DFT results

We ran PBEsol on randomly placed Ge atoms on Si sites in MoSi2 (space group I4/mmm) (5.8 per 100 lattice sites, or 9% of the Si sites) and found that its theoretical density is 6.61 g/cm³ and its volume change relative to the perfect crystal with the same number of lattice sites (uncertainty at least 0.5 percentage points) is 1.0 %.
When Mo randomly substituted for Al in AlMo3 (space group #223) (Al-site fraction 12%, overall site fraction 3.1/100) is calculated with PBEsol, the theoretical density is 9.02 g/cm³ and the volume change relative to the perfect crystal with the same number of lattice sites (uncertainty at least 0.5 percentage points) is 0.7 %.
We ran r2SCAN+rVV10 on wurtzite GaN doped with 33.3% Yb on the cation sites (fully relaxed, single Ga32Yb16N48 SQS) and found that its calculated density is 7.577 g/cm³, its effective frequency of polar phonons polarized perpendicular to c is 503 cm⁻¹ and its effective frequency of polar phonons polarised along c is 426 cm⁻¹.
We ran r2SCAN+rVV10 on polar orthorhombic (Pca21) ZrO2 with Sc on 6.25% of the cation sites and compensating vacancies on 1.56% of the O sites ((001) film at -3% biaxial strain, one quasi-random Zr30Sc2O63 cell) and found that its calculated density is 6.112 g/cm³ and its effective polar-mode frequency is 326 cm⁻¹.
We ran r2SCAN+rVV10 on wurtzite Al0.67Sc0.33N with Ga on 8.33% of the cation sites ((0001) film at 0% biaxial strain, one quasi-random Al28Sc16Ga4N48 cell) and found that its calculated density is 3.619 g/cm³, its effective frequency of polar phonons polarized perpendicular to c is 604 cm⁻¹ and its effective frequency of polar phonons polarised along c is 487 cm⁻¹.
When solid Co(acac)(tfac)2 (P212121 molecular crystal, primitive cell of 4 formula units) is calculated with rev-vdW-DF2, the crystal density is 1.669 g/cm³, the length of the shortest crystallographic axis is 8.060 angstrom, the intermediate unit cell dimension is 11.871 angstrom and the longest unit-cell edge is 19.312 angstrom.
We ran r2SCAN+rVV10 on tetragonal (P42/nmc) ZrO2 co-doped with 6.25 at.% La and 6.25 at.% Ta (cation basis) (epitaxially strained to the (001) plane of the polar phase at 0% biaxial strain, in its own lowest-energy orientation, single Zr28La2Ta2O64 SQS) and found that its calculated density is 6.349 g/cm³ and its effective polar-mode frequency is 189 cm⁻¹.
When Gd-doped tetragonal (P42/nmc) ZrO2 with Gd on 6.25% of cation sites and compensating vacancies on 1.56% of O sites (epitaxially strained to the (111) plane of the polar phase at +2% biaxial strain, in its own lowest-energy orientation, single Zr30Gd2O63 SQS) is calculated with r2SCAN+rVV10 (remark: the tetragonal cell is distorted, and is tetragonal only on average), the calculated density is 6.084 g/cm³ and the effective polar-mode frequency is 197 cm⁻¹.
We ran r2SCAN+rVV10 on Sc/W co-substituted Hf0.5Zr0.5O2 (monoclinic, P21/c) with cation fractions of 6.25% and 3.12%, respectively (fully relaxed, single Zr15Hf14Sc2WO64 SQS) and found that its calculated density is 7.775 g/cm³ and its effective polar-mode frequency is 346 cm⁻¹.
We ran r2SCAN+rVV10 on titanium-doped tetragonal-phase HfO2 (P42/nmc), doping level 12.5% of cation sites (fully relaxed, single Hf28Ti4O64 SQS) (remark: the tetragonal cell is distorted, and is tetragonal only on average; the atoms moved further after the cell was relaxed, which leaves some stress) and found that its calculated density is 9.792 g/cm³.
When solid Ga(C12H22N3)H2 (C12H22N3 has SMILES CN(C)Cc1ccc(CNC(C)(C)C)[n-]1) (molecular crystal, C2/c symmetry, primitive-cell Z = 4, hypothetical structure with the Al analogue as template) is calculated with rev-vdW-DF2, the crystal density is 1.331 g/cm³ and the unique-axis lattice constant is 6.471 angstrom.
We ran r2SCAN+rVV10 on Hf0.5Zr0.5O2 (T phase, P42/nmc symmetry) (epitaxially strained to the (101) plane of the polar phase at +1% biaxial strain, in its own lowest-energy orientation, single Hf16Zr16O64 SQS) and found that its calculated density is 8.265 g/cm³ and its effective polar-mode frequency is 174 cm⁻¹.
When polar o-Hf0.5Zr0.5O2 with 3.12% of the cations replaced by Be and 1.56% of the O sites left vacant as compensation ((001) film, 0% biaxial strain, one Zr16Hf15BeO63 SQS) is calculated with r2SCAN+rVV10, the calculated density is 7.970 g/cm³ and the effective polar-mode frequency is 309 cm⁻¹.
We ran r2SCAN+rVV10 on P21/c Hf0.75Zr0.25O2 with 3.12% of the cations replaced by Ba, charge-balanced by O vacancies at 1.56% site concentration (fully relaxed, single Hf23Zr8BaO63 SQS) and found that its calculated density is 8.949 g/cm³ and its effective polar-mode frequency is 339 cm⁻¹.
When tetragonal (P42/nmc) Hf0.5Zr0.5O2 with Er on 6.25% of the cation sites and compensating vacancies on 1.56% of the O sites (clamped to the polar phase's (001) plane at -2% biaxial strain, in its own lowest orientation, one quasi-random Hf15Zr15Er2O63 cell) is calculated with r2SCAN+rVV10, the calculated density is 8.545 g/cm³ and the effective polar-mode frequency is 235 cm⁻¹.
We ran r2SCAN+rVV10 on wurtzite AlN with Zn on 16.7% of the cation sites and V on 8.33% of the cation sites (stress-free, one quasi-random Al36Zn8V4N48 cell) and found that its calculated density is 3.840 g/cm³.
We ran rev-vdW-DF2 on solid Cu(tfac)2 (molecular crystal, SG P-1, 1 f.u./primitive cell) and found that its crystal density is 2.012 g/cm³ and its lowest optical phonon frequency at Γ is 30 cm⁻¹.
We ran PBEsol on randomly placed Hf vacancies in HfN (space group Fm-3m) (5.8 per 100 lattice sites, or 12% of the Hf sites) and found that its theoretical density is 12.7 g/cm³ and its volume change relative to the perfect crystal with the same number of lattice sites (uncertainty at least 0.5 percentage points) is -1.0 %.
When polar orthorhombic (Pca21) HfO2 with Y on 6.25% of the cation sites and F on 3.12% of the anion sites (stress-free, one quasi-random Hf30Y2O62F2 cell) is calculated with r2SCAN+rVV10, the calculated density is 10.160 g/cm³ and the effective polar-mode frequency is 307 cm⁻¹.
We ran PBEsol on C randomly substituted for Si in WSi2 (space group #139) (Si-site fraction 9%, overall site fraction 5.8/100) (remark: many defects may have changed form on relaxing; some light atoms bonded to each other) and found that its theoretical density is 10.0 g/cm³ and its volume change relative to the perfect crystal with the same number of lattice sites (uncertainty at least 0.5 percentage points) is -1.8 %.
When C atoms randomly occupying interstitial sites in W (space group #229) (concentration of 6.0 per 100 host sites) is calculated with PBEsol, the theoretical density is 19.1 g/cm³ and the volume change relative to the perfect crystal with the same number of lattice sites (uncertainty at least 0.5 percentage points) is 3.2 %.
We ran r2SCAN+rVV10 on Mg-Ta co-doped wurtzite AlN with 16.7% Mg and 8.33% Ta on the cation sites ((0001) film, +2% biaxial strain, one Al36Mg8Ta4N48 SQS) and found that its calculated density is 3.941 g/cm³, its effective frequency of polar phonons polarized perpendicular to c is 605 cm⁻¹ and its effective frequency of polar phonons polarised along c is 537 cm⁻¹.
When tetragonal (P42/nmc) Hf0.5Zr0.5O2 with Zn on 3.12% of the cation sites and compensating vacancies on 1.56% of the O sites (clamped to the polar phase's (001) plane at -2% biaxial strain, in its own lowest orientation, one quasi-random Zr16Hf15ZnO63 cell) is calculated with r2SCAN+rVV10, the calculated density is 8.191 g/cm³ and the effective polar-mode frequency is 197 cm⁻¹.
When polar o-Hf0.5Zr0.5O2 with 6.25% of the cations replaced by La and 1.56% of the O sites left vacant as compensation ((111) film, -1% biaxial strain, one Hf15Zr15La2O63 SQS) is calculated with r2SCAN+rVV10, the calculated density is 8.181 g/cm³ and the effective polar-mode frequency is 302 cm⁻¹.